Simulation summary

Crystal & Space group & System & Method & Remark & Result & experiment \\
\hline
ordered Zr$_{0.5}$Ti$_{0.5}$Ge & No. 31 & - & PW91 & - & heat of formation -0.67 eV per atom & - \\
MoSe$_2$ & - & sheet & PBE+D2 & - & conduction band minimum below the vacuum level 3.87 eV & - \\
LuSc & No. 187 & - & PBEsol & - & density of states N(E) averaged over approximately E$_F$ ± 0.4 eV 1.610 states/eV per atom & - \\
anatase HfO$_2$ & - & - & LDA & - & ⟨ε$_∞$⟩ 4.165; zero-frequency electronic refractive index (directional average) 2.041; optical birefringence (extraordinary minus ordinary) -0.027 & HfO2 (phase not stated): electronic permittivity 4 (refractive index squared), refractive index 1.95 (infrared) \\
MoSTe & - & sheet, bilayer, parallel stacking, S over Te & HSE06 & doubtful & conduction band minimum below the vacuum level 3.13 eV & - \\
MoTe$_2$ & - & sheet, bilayer, one layer rotated by 180°, Te directly above Te & HSE06 & - & valence band maximum below the vacuum level 5.21 eV & - \\
ordered In$_{0.5}$Ga$_{0.5}$Se & - & sheet, bilayer, 180° twist, Se above a hollow site & LDA & doubtful & conduction band minimum below the vacuum level 4.83 eV & - \\
ordered Zn$_{0.25}$Cd$_{0.25}$Hg$_{0.5}$S$_{0.5}$Te$_{0.5}$ & No. 156 & SL with (m, n) = (1, 1) & PBEsol+D3 & - & computed band gap 0.00 eV & - \\
CdCl$_2$ & - & sheet, two monolayers in the same orientation, chlorine above chlorine & HSE06 & - & computed band gap 5.23 eV & - \\
YScN2 & R-3m & - & PET-MAD-S 1.6 (machine-learned potential) & - & heat of formation -2.06 eV per atom & - \\
Bi2SeTe2 & - & sheet, two layers, turned 180°, Te over Te & LDA & - & bilayer binding energy 0.107 J/m^2 & - \\
ordered Zn$_{0.5}$Cd$_{0.5}$Se$_{0.5}$Te$_{0.5}$ & No. 156 & SL with (m, n) = (2, 2) & Stillinger-Weber (force field) & - & V/N 28.0 Å3/atom & - \\